{"compound": "vacancy of O at the head-to-tail 90° domain wall on (011) in polar orthorhombic (Pca21) HfO2", "system": "a twin that exchanges b and c, by the operation (a,c,b), charge 0, defect at (0.25, 0.75, 0.25) of the non-polar parent's cell, O site 3-fold in one domain and 4-fold in the other, one defect per 74 Å² of wall", "method": "HSE06 on r²SCAN+rVV10 geometries", "remark": "not checked against measurements; the wall slides freely from some places", "defect–domain-wall binding energy (positive = attractive) [eV]": 0.244}